Calculated properties

Compound & Symmetry & Method & Remark & Magnetic moment [μ_B/atom] \\
\hline
Ti$_{2}$IrB$_{2}$ & Cmmm, No. 65 & r2SCAN & - & 0.00 \\
Sr2Pb & Pnma & r2SCAN & - & 0.00 \\
Ba$_{3}$GeO & P6$_{3}$/m, No. 176 & HSE06 & - & 0.00 \\
BiZnSeBr3 & P3m1 & r2SCAN+rVV10 & - & 0.00 \\
Ra3Pt2 & R-3m & r2SCAN & - & 0.00 \\
cinnabar-type HgO & - & r2SCAN+rVV10 & - & 0.00 \\
NaAu(SH)2 & P-1 & r2SCAN+rVV10 & - & 0.00 \\
K2NaAlF6 & Fm-3m & r2SCAN+rVV10 & - & 0.00 \\
KCu$_{2}$S$_{2}$ & I4/mmm, No. 139 & PBEsol & - & 0.00 \\
Tl$_{2}$Ba$_{3}$I$_{8}$ & P1, No. 1 & r2SCAN+rVV10 & - & 0.00 \\
KAgCl2 & Pmn21 & PBEsol & - & 0.00 \\
PbNb$_{3}$S$_{6}$ & P6$_{3}$/mcm, No. 193 & r2SCAN & - & 0.00 \\
BaTlPbH & P3m1, No. 156 & HSE06 & - & 0.00 \\
K3VO4 & I-42m & r2SCAN+rVV10 & - & 0.00 \\
La$_{2}$Ir$_{2}$GeAs & Imm2, No. 44 & r2SCAN & - & 0.00 \\
RbMnS$_{2}$ & C2/c, No. 15 & r2SCAN+rVV10 & - & 0.00 \\
Ti2MoIr & Fm-3m & r2SCAN & - & 0.00 \\
MgIr$_{4}$ & I4/m, No. 87 & PBEsol & - & 0.00 \\
Rb2MoO3(SeO3) & R3m & r2SCAN & - & 0.00 \\
YPt$_{2}$Al$_{2}$ & I4/mmm, No. 139 & r2SCAN & - & 0.00 \\
Li$_{3}$BrF$_{6}$ & Cm, No. 8 & HSE06 & - & 0.00 \\
TeSe$_{2}$ & C2, No. 5 & r2SCAN+D4 & - & 0.00 \\
HfTa$_{4}$W & P4/mmm, No. 123 & r2SCAN+rVV10 & - & 0.00 \\
Li$_{2}$TcN$_{3}$ & Cmc2$_{1}$, No. 36 & r2SCAN & - & 0.00 \\
Li5PdCuSi2 & P3m1 & r2SCAN & - & 0.00 \\
Pb$_{4}$Bi$_{2}$Se & R-3m, No. 166 & vdW-DF-cx & - & 0.00 \\
alpha-SnS & Pnma, No. 62 & optB86b-vdW & - & 0.00 \\
Sr$_{4}$N$_{2}$HBr & R-3m, No. 166 & HSE06 & - & 0.00 \\
LiGa$_{2}$ & I4/mmm, No. 139 & r2SCAN & - & 0.00 \\
LaY$_{4}$Co$_{4}$ & P-3m1, No. 164 & PBEsol & the magnetic order is undecided & 0.12 \\
RbNaTa$_{2}$O$_{6}$ & Amm2, No. 38 & r2SCAN & - & 0.00 \\
TlHCl$_{2}$ & I4/mcm, No. 140 & r2SCAN & - & 0.00 \\